First-principles data

When the band of the symmetric N-H stretch of NH2 bonded to Hf (the higher in wavenumber of 2 such; one mode per cell) at the reacting site after the step N-H* + N-Hf(NH2)3* → (N)2Hf(NH2)2* + NH3 (earlier: HfCl4 binds at N-H and loses Cl as HCl, then NH3 replaces the grafted group's Cl with NH2, releasing HCl (three times)) on β-Si3N4(0001) with 6.0 NH2 and 6.0 NH per nm² (1.5 nm² cell) is calculated with r2SCAN+rVV10 (remark: such values missed their lab check in r2SCAN+rVV10; the product may have lower forms), the harmonic wavenumber is 3499 cm-1, the anharmonic wavenumber (Morse estimate) is 3340 cm-1 and the harmonic wavenumber with D in place of H is 2531 cm-1. When an H atom (neighbours Zn at 1.63 Å (which has 3 O), Ga at 1.74 Å (4 O); nearest O at 2.32 and 2.47 Å) at an O vacancy holding one H (charge -1; as H on metal; the missing O was bonded to 2 Ga and 2 Zn; nearest metals Zn at 1.3 Å, Ga at 1.9 Å, Ga at 2.4 Å, Zn at 2.5 Å and Zn at 2.9 Å) in amorphous multicomponent oxide with In, Ga and Zn cations in a mole ratio of 1:1:4 is calculated with LAK on r2SCAN geometries (remark: such values missed their lab check, which had only other elements; a learned potential made the glass; metals trap two of the electrons, and in HSE06 such forms are almost never as stable as charge +1), the quadrupole coupling C_Q of ²H is 0.065 MHz and the field-gradient asymmetry η is 0.33. We ran optB88-vdW//rev-vdW-DF2 on dissociation of adsorbed Ni(CH3N(CH3)CH2CHN(CH3)CH3)Cl2 into adsorbed NiCl2 and adsorbed CH3N(CH3)CH2CHN(CH3)CH3 on Ni(111) (remark: the same calculation in rev-vdW-DF2 missed its lab check; the barrier may be far too high, as the path may not begin at the reactant's lowest pose) and found that its activation barrier from the adsorbed reactant is 0.99 eV. When Zr-doped Σ7 (321)[-111] symmetric tilt grain boundary in fcc Rh (Γ = 1/0.81 atoms/nm²) is calculated with GGA-PBEsol (remark: only its sign in r2SCAN was checked against measurements), the Rice-Wang change in the work of separation per solute atom (negative if embrittling) (solute left where the cleavage finds it) is -0.06 eV.